Computed values

transition-state theory on HSE06-D3(BJ)//r²SCAN+rVV10 predicts that the reaction O-Ni(iPr-amd)* + H2O + H2O → O-Ni(OH)* + HiPr-amd + H2O (co-reactant's ligand exchange; following O-H* + Ni(iPr-amd)2 → O-Ni(iPr-amd)* + HiPr-amd; the grafted Ni is bonded to one O and one OH of the surface; iPr-amd = N,N'-diisopropylacetamidinato) on α-cristobalite SiO₂(101) with 4.9 Q3 silanols (single Si-OH) per nm² (in-plane supercell area 1.63 nm²) (remark: r2SCAN+rVV10 missed its lab check on barriers; a higher saddle may lie on the way; a spin crossing wasn't calculated; the products lie above the transition state; the reference surface isn't in its lowest form; the reference surface relaxed to a lower form) has a log10 of the rate constant of crossing the barrier in s⁻¹ (from the adsorbed state, 100 °C) of 8.2, a log10 of the rate constant of crossing the barrier in s⁻¹ (from the adsorbed state, 200 °C) of 9.3, a log10 of the rate constant of crossing the barrier in s⁻¹ (from the adsorbed state, 300 °C) of 10.0 and a log10 of the rate constant of crossing the barrier in s⁻¹ (from the adsorbed state, 400 °C) of 10.5.

DD-r²SCAN predicts that interstitial Cl adjacent to substitutional As in diamond cubic silicon (Fd-3m, no. 227) (spin state with total moment 0 μB for defect charge +2 and 1 μB for defect charge +1) (remark: one charge is never the lowest (negative U); the pair isn't bound at some charges) has a mass-weighted displacement ΔQ between the charge states (+2/+1) of 1.95 amu^½ Å and a largest displacement of an atom between the charge states (+2/+1) of 0.28 Å.

rev-vdW-DF2 gives Co(CH3CH(CH3)NC(CH2)NCH(CH3)CH3)(iPr-amd) adsorbed on Co/Si-terminated CoSi2(110) (iPr-amd: N,N'-diisopropylacetamidinate) a shortest bond from adsorbate Co to surface Si of 2.25 Å, a shortest bond from adsorbate Co to surface Co of 2.45 Å, a shortest bond from adsorbate C to surface Si of 1.96 Å, a shortest bond from adsorbate N to surface Co of 1.99 Å, a longest C-C bond length within the adsorbate of 1.54 Å and a longest C-N bond length within the adsorbate of 1.51 Å.

r²SCAN+rVV10 predicts that an N atom (bonded to H and 2 Si; donating an H bond to O) of intact adsorbed SiMe3(NHSiMe3) on pristine monoclinic HfO₂(001) (θ = 0.95 nm⁻²) (remark: the surface is metastable, as it has a lower form; at best metastable, as a reacted form is lower; a bond of the surface opens) has a bond length N-H of 1.03 Å, a shortest bond length N-Si of 1.72 Å, a longest bond length N-Si of 1.75 Å, a hydrogen-bond length from H to its acceptor (donated to O) of 1.87 Å and a height above the adsorbate-free surface's top heavy atom of 2.2 Å.

scalar-relativistic r²SCAN predicts that an isolated pair of neutral La and Re atoms (lowest electronic state found, relative to the separate atoms) (remark: not checked against measurements) has an interaction energy (0.9 Å apart) of 501.7 eV and an interaction energy (1 Å apart) of 310.2 eV.

HSE06 gives Si-site Sc adjacent to Si-site Ga in 4H-silicon carbide (P6₃mc, no. 186) (most stable configuration of each charge state) (remark: the spin is unsure; not checked against measurements) a transition level above valence band (0/-1) of 0.36 eV, a pressure coefficient of the transition level's height above the valence band (0/-1) of 3 meV/GPa and a pressure coefficient of the transition level's depth below the conduction band (0/-1) of -1 meV/GPa.

rev-vdW-DF2 predicts that atomic F adsorbed on Si-terminated IrSi(011) (axes b < a < c) precovered with 5.1 Cl per nm² (1.57 nm² cell) has a net Bader charge on the adsorbate of -0.85 e, a work function change on adsorption of 0.06 eV and a highest harmonic wavenumber of the adsorbate of 645 cm-1.

r²SCAN+rVV10 predicts that one H2 molecule in amorphous Y2Si2O7 (at one cell's lowest site, centred 2.44 Å from the nearest atom of the undisturbed glass, closest contact H to O 2.24 Å, at rest) (remark: a learned potential made the glass) has a harmonic wavenumber of the guest with the glass held still (highest mode) of 4230 cm-1, a harmonic wavenumber of the guest with the glass held still (2nd highest mode) of 710 cm-1, a harmonic wavenumber of the guest with the glass held still (3rd highest mode) of 520 cm-1, a harmonic wavenumber of the guest with the glass held still (4th highest mode) of 470 cm-1, a harmonic wavenumber of the guest with the glass held still (5th highest mode) of 430 cm-1 and a harmonic wavenumber of the guest with the glass held still (6th highest mode) of 300 cm-1.

PBEsol on HSE06 geometries predicts that Mg on Al's site next to a vacancy of Al in wurtzite AlN (P63mc) (charge -1, spin 3/2, about Cs symmetry, nucleus: Al with 4 N at 1.87 to 1.89 Å, 3.74 Å from the atom with the most spin, mean of 2 alike) has a quadrupole coupling eQVzz/h of ²⁷Al of -3.53 MHz and a net spin on the atom (in its Voronoi cell) of 0.002 electrons.

CCSD(T)//ωB97X-D3(BJ) gives the gas-phase dissociative ionization e⁻ + MnCp(NH2) → Mn(NH2)⁺ + Cp + 2 e⁻ (remark: not checked against measurements) a thermochemical threshold energy at 0 K of 10.64 eV.

HISS gives C interstitial near the interface of SiO₂ on the (0001) and (000-1) faces of 4H-SiC, model 3 (0.6 Å into the amorphous SiO2 from interface 2, the C face, (000-1), of 4H-SiC against SiO2, bonded to 1 C + 1 O at charge +2, bonded to 1 C + 1 H + 1 O + 1 Si at charge -2, Fermi level at the VBM of 4H-SiC, against graphite) (remark: one site in one model; includes a wider rearrangement of the stack; the defect moves or rebonds away from this site; not checked against measurements) a formation energy (charge -1) of 5.74 eV and a formation energy (charge -2) of 9.23 eV.

LAK with a full core hole on r²SCAN geometries predicts that an O atom (neighbours Ga at 1.88 Å (which has 4 O), Zn at 1.92 Å (3 O), In at 2.06 Å (4 O); 2.83 Å from the defect) at an O vacancy (charge +2; the missing O was bonded to 2 In and 1 Zn; nearest metals In at 2.2 Å, In at 2.3 Å, Zn at 2.5 Å, Zn at 2.9 Å and Ga at 3.5 Å) in amorphous oxide with a metal composition of In:Ga:Zn = 2:1:2 (broadened by 1 eV, energy scale aligned to the experimental peak of ZnO) (remark: not checked against measurements; a learned potential made the glass) has a peak cross-section of the O K-edge absorption (1st of 2 peaks) of 1.00 Mb and a peak cross-section of the O K-edge absorption (2nd of 2 peaks) of 0.38 Mb.

r2SCAN predicts that an extra La atom in amorphous WSi2 (relaxed from the largest voids, mean over sites) (remark: a learned potential made the glass) has a Bader charge of La (at the easiest hop's saddle) of 1.25 e, a Bader volume of La (at the easiest hop's saddle) of 19.3 Å³, a magnetic moment of La (at the easiest hop's saddle) of 0 μB and a distance from La to its nearest atom (at the easiest hop's saddle) of 2.79 Å.

harmonic transition-state theory on RPBE//rev-vdW-DF2 predicts that the reaction Al(CH3)3* → Al(CH3)2* + CH3* on Al-terminated Al3Ta(110) precovered with 7.2 Br per nm² (1.4 nm² cell) (remark: the surface itself rearranges; the layer rearranges into a lower form than its reference; the layer has a lower arrangement that the search missed; counts from the reactant's rearranged layer; may include a further rebuilding of the surface; the reactant is unbound in this method, so this means little) has a log10 of the forward rate constant in s⁻¹ (200 °C) of 6.2, a log10 of the forward rate constant in s⁻¹ (300 °C) of 7.1 and a log10 of the forward rate constant in s⁻¹ (400 °C) of 7.7.

r²SCAN ΔSCF gives a Ga atom (neighbours O at 1.79, 1.83, 1.86 and 2.03 Å; nearest metal Ga at 3.07 Å; 2.4 Å from the defect) at interstitial H (charge +1; as a hydroxyl; nearest metals Ga at 2.4 Å, Ga at 2.4 Å, Ga at 2.6 Å, Ga at 2.7 Å and Ga at 3.4 Å) in amorphous form of Ga₂O₃ (remark: not checked against measurements; a learned potential made the glass; without the cell's charged background, about 0.2 eV higher per unit of positive charge) a core-level Ga 2p binding-energy shift (relative to its element's mean in the defect-free film) of 0.78 eV.

r2SCAN gives a Zn atom (bonded to 4 O; 2.54 Å from the defect) at interstitial H (charge -1; as a hydroxyl; nearest metals In at 2.5 Å, In at 2.5 Å, Zn at 2.5 Å, In at 2.8 Å and In at 3.0 Å) in amorphous oxide with a metal composition of In:Ga:Zn = 4:1:1 (remark: not checked against measurements; a learned potential made the glass; metals trap two of the electrons, and in HSE06 such forms are almost never as stable as charge +1; includes a lasting rearrangement of the glass; without the cell's charged background, about 0.2 eV higher per unit of positive charge; with the core hole its sign may differ) an initial-state Zn 1s binding-energy shift (relative to its element's mean in the defect-free film) of 0.24 eV and an initial-state Zn 1s binding-energy shift (relative to the same atom without the defect) of -0.05 eV.

HSE06 on r²SCAN geometries gives an O atom (neighbours Ga at 1.91 Å (which has 3 O), Ga at 1.99 Å (5 O), Zn at 2.02 Å (4 O), In at 2.29 Å (5 O); 2.67 Å from the defect) at an O vacancy holding one H (charge -1; as H on metal; the missing O was bonded to 2 In, 1 Ga and 1 Zn; nearest metals In at 2.1 Å, Zn at 2.1 Å, Ga at 2.3 Å, In at 2.9 Å and Ga at 3.4 Å) in amorphous oxide with a metal composition of In:Ga:Zn = 2:3:1 (remark: such values missed their lab check; a learned potential made the glass; it may ionize in a larger cell; metals trap two of the electrons, and in HSE06 such forms are almost never as stable as charge +1) a quadrupole coupling C_Q of ¹⁷O of -3.29 MHz and a field-gradient asymmetry η of 0.56.

PBEsol predicts that the band of the rock of CH2 bonded to C and Ru (mixed with the skeletal bend at CH bonded to two C, Pt and Ru; Ru-C stretch of CH bonded to two C, Pt and Ru; the lower in wavenumber of 2 such; one mode per cell) at the reacting site after the step Pt(MeCp)Me3 → C9H15Pt* + H* (Pt(MeCp)Me3 dissociates at a C-H bond of the ring's methyl) on Ru(0001) with no preadsorbed species (1.0 nm² per periodic cell) (remark: such values missed their lab check in r2SCAN+rVV10; the product may have lower forms) has a harmonic wavenumber of 312 cm-1.

PBEsol on HSE06 geometries predicts that Ga-site Au in zinc-blende gallium arsenide (charge 0, spin 1, about C3v symmetry, nucleus: As with 3 Ga at 2.42 to 2.43 Å and 1 Au at 2.47 Å, 2.47 Å from the atom with the most spin) (remark: the ground state is unsure; sensitive to the k-mesh) has a net spin on the atom (in its Voronoi cell) of 0.037 electrons.

RPBE + harmonic transition-state theory on rescaled r²SCAN geometries and vibrations gives interstitial Ar diffusion in trinickel silicide (Pm-3m, no. 221) (in its equilibrium configuration Ar kicks out a host Si atom and occupies its site) (remark: not checked against measurements; the lowest interstitial has a host atom off its site, which may take a high barrier to reach; in the undisturbed crystal it would dissolve less, bind to vacancies more strongly and perhaps move faster; the small cell strains the interstitial, raising its energy; the small cell strains the saddle, raising its energy; most of the impurity would be trapped at vacancies, so a measured diffusivity would be lower; reaching this path from the most stable site may cost more) a log10 of the diffusivity in m²/s (100 °C) of -17.5, a log10 of the diffusivity in m²/s (400 °C) of -13.4, a log10 of the diffusivity in m²/s (800 °C) of -11.5, an activation energy of diffusion (Arrhenius slope at 400 °C) of 0.68 eV and a log10 of the diffusion prefactor D0 in m²/s (400 °C) of -8.4.

optB88-vdW//rev-vdW-DF2 predicts that Si₂Cl₆* → 2 SiCl₃* on Si-terminated TaSi₂(10-12) with 2.6 N(CH₃)₂/nm² preadsorbed (slab cell with a surface area of 1.53 nm²) (remark: the same calculation in rev-vdW-DF2 missed its lab check on clean surfaces' barriers; a lower path, on which other bonds change too, may exist; only an estimate, as no saddle converged) has an activation barrier from the adsorbed reactant of 1.37 eV, an energy of the transition state relative to the gas-phase reactant of 0.45 eV and an energy of the transition state less that on the clean surface, both relative to the gas of 0.45 eV.

r²SCAN-D4/SMD//B3LYP-D4 gives the aqueous cleavage of the B-N bond of B(NH2)(OH)-NHB(NH2)2 (a cluster model of boron nitride) by H3PO4 (3 further explicit waters, etchant at 1 mol/L, associative path) (remark: this method missed its lab check; the change with temperature is unreliable; probably overstates the barrier, as another protonated group would leave first) a log10 of the Eyring rate per bond in s⁻¹ (80 °C, 1 mol/L of etchant) of 6.7 and a log10 of the Eyring rate per bond in s⁻¹ (160 °C, 1 mol/L of etchant) of 7.5.

RPBE ΔSCF on r²SCAN+rVV10 geometries gives a surface O atom (bonded to 3 W, and to Hf of the adsorbate; 0.1 Å above the adsorbate-free surface's top heavy atom; one of 2 alike) beside reacted HfCl4 (split into Cl3Hf (on O and W) and Cl (on W)) on W(110), with half a layer of O in threefold hollows (2×1) (coverage 0.88 per nm²) (remark: its lab check passed, but had no case like this; other products may be lower) a core-level O 1s binding energy (from the Fermi level, calibrated to one measured line) of 531.18 eV.

r2SCAN predicts that antipolar orthorhombic (Pbca) HfO2 with Eu on 12.5% of the cation sites and compensating vacancies on 3.12% of the O sites (stress-free, one quasi-random Hf28Eu4O62 cell) (remark: not checked against measurements) has an energy relative to the polar Pca21 phase of -1.7 meV per formula unit.

ωB97M-V with measured sublimation enthalpies and rev-vdW-DF2's formation energy of the solid predicts that the reaction NiCp(NO)(g) + Al(CH3)3(g) → NiAl(s) + CpH(g) + CO(g) + 1/2 N2(g) + 2 CH4(g) (remark: this method missed its lab check) has a reaction enthalpy at 298 K of -4.74 eV.

r²SCAN+rVV10 predicts that a 3-atom Re cluster on monolayer h-BN (lowest heaped or upright form) has a shortest Re-Re distance within the cluster of 2.17 Å, a shortest distance to a surface B atom of 2.27 Å, a net Bader charge on the cluster of 0.17 e, a net Hirshfeld spin moment on the cluster of 1.1 μB and an adhesion energy against the free cluster frozen in this shape (positive if bound) of 1.55 eV.

r2SCAN predicts that a near-interface Si dangling bond with three Si back-bonds at HfSiO₄/Si(001) (0.5 Å into the Si from interface 2, the lower (001) face of Si against HfSiO4, total charge 0, reaction: Si• + HCl → Si-Cl + H) (remark: one path at one site in one model; a route with other bond changes is lower; the released atom ends up bonded, not free; not checked against measurements) has a forward barrier of 0.53 eV and a reverse barrier of 1.86 eV.

r²SCAN on r²SCAN+rVV10 geometries gives an O atom (bonded to C) of intact adsorbed CO on clean β-Si₃N₄(10-10) surface (θ = 0.76 nm⁻²) (remark: a bond of the surface opens) a Bader charge of O (ground state) of -1.11 e.

TASK predicts that N substituting for O together with added H near the amorphous SiO₂/amorphous InGaZnO₄ interface (structural model 2) (6.4 Å into the a-InGaZnO₄ from interface 1) (remark: one site in one model; shallow levels aren't counted; includes a wider rearrangement of the stack; its depth differs with its charge) has a stable charge with the Fermi level at the VBM of amorphous InGaZnO4 of 5 e and a stable charge with the Fermi level at the CBM of amorphous InGaZnO4 of 0.00 e.

optB88-vdW//rev-vdW-DF2 predicts that the reaction Ir(Me-amd)(CO)2* → Ir(Me-amd)(CO)* + CO* on Ir(111) precovered with 5.0 C2H5 per nm² (1.61 nm² cell, Me-amd: N,N'-dimethylacetamidinate) (remark: the same calculation in rev-vdW-DF2 missed its lab check on clean surfaces' barriers) has an activation barrier from the adsorbed reactant of 0.37 eV, an energy of the transition state relative to the gas-phase reactant of -0.93 eV and an energy of the transition state less that on the clean surface, both relative to the gas of 2.29 eV.

r²SCAN with HSE06 band edges predicts that S-site Se in zinc-blende ZnS (growth conditions chosen to minimise the dopant's formation energy, chemical potentials of -1.7 eV (Se) and -1.97 eV (S) referenced to the elements) (remark: not checked against measurements) has a formation energy with Fermi level at valence band top (charge +2) of 0.95 eV, a formation energy with Fermi level at valence band top (charge 0) of 0.07 eV and a formation energy with Fermi level in mid gap of 0.07 eV.

ωB97M-V//ωB97X-D3(BJ) gives the gas-phase dissociation AsCl2(NiPr2)⁺ → AsCl(NiPr2) + Cl⁺ (remark: not checked against measurements; the ion is at best metastable) a dissociation energy at 0 K of 8.32 eV.